Calculated properties

At the PBE level, TiNbMo2 (space group C2/m) (+1.5% shear strain between [001] and [010]) shows an electronic DOS in a window of about ±0.2 eV centered on the Fermi energy of 1.130 states/eV per atom, an average v_F of 4.473 10⁵ m/s, a strain energy of 0.798 meV/atom and a shear component of the stress tensor of 1.033 GPa.

At the HSEsol level, SnTiSi₂O₈ (space group P3) (at 1.5 GPa) shows a calculated E_gap of 5.4 eV.

According to r²SCAN, chalcopyrite ZnSiP₂ (space group I-42d) has a density of 3.418 g cm⁻³, a mean nearest-neighbour (NN) spacing of 2.280 Å, a lattice parameter a of 5.374 Å, a lattice parameter c of 10.46 Å and an average nearest-neighbor distance at the 4-coordinate Si site of 2.253 Å. When it is measured, the density is 3.39 g/cm³ (X-ray) and a = 5.4, c = 10.441 Å (chalcopyrite, 298 K).

At the PBE level, HgZn7Se4S4 (space group Pm) (-1% biaxial strain in the (001) plane) shows a direction-averaged hole mass m_h (harmonic mean) of 0.316 mₑ, a strain energy of 1.905 meV/atom and an average in-plane normal stress (+ tensile, − compressive) of -1.230 GPa.